rMS-RPBEl gives AsAt3 in R-3 (at 1.5 GPa) a calculated band gap Eg of 1.51 eV. rVV10 gives Mo3S4Se2 in P3m1, #156 an E_form of -0.60 eV per atom. PBE0-1/3 predicts that CdGa2GeAs4 in I-42m has a calculated band gap Eg of 2.00 eV. r²SCAN gives In2AlN3 in P-3m1, #164 (9 GPa) a lattice parameter a of 3.109 Å, a c lattice constant of 7.710 Å, a D_calc of 7.686 g/cm3, an avg. NN distance rNN of 2.175 Å, a shortest In–neighbor distance in the first coordination shell of 2.255 Å and a distance from indium to the furthest atom in its first coordination sphere of 2.282 Å. HSE predicts that K2SnGeTe4 in Fmm2, #42 has an average volume per atom of 43.5 Å3/atom. GGA-PBEsol gives Zn2SeTe in P3m1, #156 (2 GPa) an average volume per atom of 24.3 Å3/atom. HSE03 gives ZrCoGa5 in P4/mmm, #123 a calculated band gap Eg of 0.00 eV. r2SCAN+rVV10 gives D1a WNi4 an E_form of -0.07 eV per atom. BEEF-vdW gives Re3S5Te in Cm, #8 an E_form of -0.24 eV per atom. r²SCAN predicts that Ga5P4Sb in R3m, #160 (remark: doubtful: the gap is so narrow that the bands may be inverted) has an electron effective mass of 0.19 m_e. HSE predicts that CaMg3O4 in Cmmm, #65 has an E_form of -2.75 eV per atom. rVV10 gives YFI2 in P63/mmc, #194 (+3% isotropic strain within the (11-20) plane) (remark: without LO-TO splitting) a top zone-centre optical mode of 280 1/cm. GGA-PBEsol gives TiRuAl2 in F-43m, #216 (8 GPa) (remark: without LO-TO splitting) a top zone-centre optical mode of 405 1/cm. r²SCAN gives YPt2Pd in Cmmm, #65 a lattice parameter a of 5.750 Å, a b-axis length of 5.751 Å, a c lattice constant of 4.158 Å, a D_calc of 14.14 g/cm3, an avg. NN distance rNN of 2.875 Å and a mean separation ⟨d⟩ between yttrium and its 12 closest neighbors of 2.897 Å. r²SCAN gives LuNbS2O2 in C2 (remark: doubtful) an electron effective mass of 1.00 m_e. r²SCAN predicts that RuNiGaAl in Pmmm has an E_form of -0.59 eV per atom.